{"formula": "reaction AlH3(N(CH3)3)* → AlH2(N(CH3)3)* + H* on Rh(111) precovered with 2.5 Me-amd per nm²", "case": "1.57 nm² cell, Me-amd: N,N'-dimethylacetamidinate", "xc": "harmonic transition-state theory on RPBE//rev-vdW-DF2", "remark": "it may split as it lands; may be too fast, as any rise to the separated fragments isn't counted", "log10 of the forward rate constant in s⁻¹ at 200 °C": 12.1, "log10 of the forward rate constant in s⁻¹ at 300 °C": 12.2, "log10 of the forward rate constant in s⁻¹ at 400 °C": 12.3}
{"formula": "IrF6* dissociation to IrF5* + F* on B/Ir(111) with 21.3 B atoms/nm²", "case": "simulation cell of 1.03 nm² in the surface plane", "xc": "harmonic transition-state theory on r2SCAN+rVV10//rev-vdW-DF2", "remark": "the same calculation in rev-vdW-DF2 missed its lab check on clean surfaces' barriers; the surface itself rearranges; an adsorbed state may be short-lived; the search may have missed a lower arrangement of the layer; may be too fast, as any rise to the separated fragments isn't counted", "log10 of the forward rate constant in s⁻¹ at 200 °C": 12.0, "log10 of the forward rate constant in s⁻¹ at 300 °C": 12.1, "log10 of the forward rate constant in s⁻¹ at 400 °C": 12.2}
{"formula": "reaction Ru(CH2CHCHCH2)(PhEt)* → Ru(CH2CHCHCH)(PhEt)* + H* on Ru(10-15) precovered with 1.2 PhEt per nm²", "case": "1.69 nm² cell, PhEt: ethylbenzene", "xc": "harmonic transition-state theory on optB88-vdW//rev-vdW-DF2", "remark": "the same calculation in rev-vdW-DF2 missed its lab check on clean surfaces' barriers; an adsorbate's ring lies on the surface, and has nearly left its metal; may be too fast, as any rise to the separated fragments isn't counted", "log10 of the forward rate constant in s⁻¹ at 200 °C": 8.2, "log10 of the forward rate constant in s⁻¹ at 300 °C": 9.0, "log10 of the forward rate constant in s⁻¹ at 400 °C": 9.6}
{"formula": "reaction MoCp2Cl2* → MoCp2Cl* + Cl* on Mo(110) precovered with 11.4 H per nm²", "case": "simulation cell of 1.75 nm² in the surface plane", "xc": "harmonic transition-state theory on RPBE//rev-vdW-DF2", "remark": "an adsorbed state may be short-lived; may be too fast, as any rise to the separated fragments isn't counted", "log10 of the forward rate constant in s⁻¹ at 200 °C": 13.0, "log10 of the forward rate constant in s⁻¹ at 300 °C": 13.1, "log10 of the forward rate constant in s⁻¹ at 400 °C": 13.1}